crystal	symmetry	theory	remark	ΔE_f [eV/atom]
TaCoRu	Imma	OFR2	doubtful: it includes the strain energy of another functional's geometry	-0.13
BaSnZnSb2	Cmc2_1	r2SCAN	-	-0.53
Ag4TiTe4	I-42m	PET-OMat-S (machine-learned potential)	-	-0.29
AlGa7Ge4O20	P2	r2SCAN	-	-2.10
GaAlCl4	P2_1/c	HSE06	doubtful: it includes the strain energy of another functional's geometry	-1.39
InGa4Bi	P6/mmm	HSE06	doubtful: it includes the strain energy of another functional's geometry	0.12
Sc3Zr3MnSb2	P-62m	HSE06	-	-0.55
CsKScInO4	P-1	HSE06	-	-2.13